First-principles data

yttrium(III) selenide (C2/m, No. 12) / r2SCAN / compression modulus: 44 GPa
ordered KAuSe₁.₅S₀.₅ (Amm2, No. 38) / PBEsol / compression modulus: 24 GPa
LiAgS (F4̄3m, No. 216) / PET-OMAD-S (machine-learned potential) / compression modulus: 55 GPa
ordered Cs₀.₇₅Rb₀.₂₅CaAs₀.₅Sb₀.₅ (I4mm, No. 107) / SevenNet-0+D3(BJ) (machine-learned potential) / compression modulus: 18 GPa
ScPdCdZn (F4̄3m, No. 216) / MACE-MPA-0 (machine-learned potential) / compression modulus: 83 GPa
BaMg2Pt (R3m) / MACE-MPA-0 (machine-learned potential) / compression modulus: 37 GPa
ordered ZrS₀.₅Se₁.₅ (P3̄m1, No. 164) / rVV10 / compression modulus: 36 GPa
TiNb₂AlC₂ (P6₃/mmc, No. 194) / PBEsol / compression modulus: 202 GPa